Simulation summary

| formula | symmetry | case | method | remark | result | measured |
|---|---|---|---|---|---|---|
| rhombohedral Cl6Na2V | R-3 | - | r2SCAN+rVV10 | - | B0 17 GPa | - |
| rhombohedral S35Sc29 | R-3 | - | DFT (r2SCAN) | - | formation energy from the elements -2.13 eV per atom | - |
| Ag2HgSI2 | Cmc21 | - | G0W0@r2SCAN (with r2SCAN's spin-orbit coupling added) | - | calculated G0W0+SOC direct band gap 2.52 eV; lowest direct bandgap relative to the fundamental bandgap (one-shot GW with spin-orbit interaction) 0.00 eV | - |
| orthorhombic La2Ni4ScZr | Pmm2 | - | DFT (r2SCAN) | - | formation energy from the elements -0.32 eV per atom | - |
| triclinic Al3InSe8Zn2 | P1 | - | hybrid DFT (HSE06) | - | calculated band-gap energy 2.86 eV | - |
| tetragonal SSeTa5 | P4/nmm | - | r2SCAN+D4 | - | atomic volume 18.0 Å³ per atom | - |
| orthorhombic AuCs2F(101) | Pnma | - | r2SCAN+rVV10 | - | surface energy γ 0.25 J/m^2 | - |
| LaC | I4/mmm | - | r2SCAN+rVV10 | - | atomic volume 20.2 Å³ per atom | - |
| orthorhombic NiPd3Si4 | Pmc21 | neutral nickel vacancy defect (VNi) | DFT (r2SCAN) | - | total magnetic moment change ΔM upon vacancy formation 0.00 Bohr magnetons | - |
| TaFeRuAl | P4/nmm | - | hybrid DFT (HSE06) | - | calculated band-gap energy 1.02 eV | - |
| Heusler Pd2HfSn | Fm-3m | - | DFT (PBEsol) | - | mass density 12.22 g/cm^3; total DOS at the Fermi energy 0.40 per eV per atom | - |
| tetragonal Ba2FO3Y | P4/nmm | - | hybrid DFT (HSE06) | - | calculated Eg (direct) 4.94 eV; calculated E_gap with SO coupling 4.90 eV | - |
| tetragonal Co2Ge2Zr | I4/mmm | - | DFT (r2SCAN) | - | formation energy from the elements -0.42 eV per atom | - |
| Li2CrO4 | Fd-3m | - | DFT (r2SCAN) | - | B0 78 GPa | - |
| monoclinic GeH16S16Zn7(100) | C2 | - | DFT (r2SCAN) | - | surface energy γ 0.20 J/m^2 | - |
| tetragonal LiO6TaW | P-421m | - | DFT (r2SCAN) | - | formation energy from the elements -2.67 eV per atom | - |
| orthorhombic Be2HgTe3 | Imm2 | - | r2SCAN+rVV10 | - | formation energy from the elements -0.34 eV per atom | - |
| monoclinic Al7In5O18 | Cm | - | hybrid DFT (HSE06) | - | formation energy from the elements -2.47 eV per atom | - |
| rhombohedral C2CaO6Sr | R-3 | - | DFT (r2SCAN) | - | formation energy from the elements -2.43 eV per atom | - |
| Ta7Ni18Pd3 | C2/m | - | DFT (r2SCAN) | - | atomic volume 12.5 Å³ per atom | - |
| rock-salt MnO | Fm-3m | - | DFT (r2SCAN) | - | formation energy from the elements -1.89 eV per atom | formation enthalpy -385.22 kJ/mol (manganosite, 298 K, calorimetry) |
| monoclinic Ge16MgNaRb13(210) | P21/c | - | DFT (r2SCAN) | may be polar | surface energy γ 0.28 J/m^2 | - |
| rhombohedral CdO3Sn | R3c | - | hybrid DFT (HSE06) | - | net spin moment 0.00 μ_B/atom | - |
| monoclinic Al2AsInSe4Zn | C2 | nitrogen-for-selenium substitution (NSe) | r2SCAN+rVV10, against HSE06's band edges | - | distance of the deepest charge transition level from the closer band edge 0.61 eV; N acceptor level above the valence band maximum 0.61 eV | - |
| cubic Cd2O7V2(111) | Fd-3m | - | r2SCAN+U | perhaps lowered by a distortion | surface energy γ 1.17 J/m^2 | - |
| Th2Si3S | Cmcm | - | DFT (LDA) | - | atomic volume 21.1 Å³ per atom | - |
| rhombohedral GeO12SiSr4Zr2 | R-3 | - | hybrid DFT (HSE06) | - | calculated band-gap energy 5.66 eV | - |
| triclinic Hf6O13Sn | P-1 | - | DFT (r2SCAN) | - | net spin moment 0.00 μ_B/atom | - |
| cubic Al6Ba4O13 | I-43m | - | hybrid DFT (HSE06) | - | calculated band-gap energy 4.62 eV | - |
| Sr2ZrTiO6 | P21/c | As on Ti's site | the study of a defect in HSE06 (with r2SCAN's lattice and size correction) | - | As donor level below the conduction band minimum (HSE06) 0.41 eV; HSE06 acceptor ionisation energy of the defect, measured from the top of the valence band 3.85 eV; deepest defect level from the nearest band edge (HSE06) 0.41 eV | - |
| Pd16Se7 | I-43m | - | hybrid DFT (HSE06) | - | largest atomic magnetic moment 0.29 Bohr magnetons; saturation magnetisation μ_0M_s 0.09 T | - |
| triclinic Cs8GeS16Zn11 | P1 | lithium-for-zinc substitution (LiZn) | r2SCAN, against HSE06's band edges | - | acceptor ionization energy ΔEA from the valence band edge 1.24 eV; distance of the deepest charge transition level from the closer band edge 1.24 eV | - |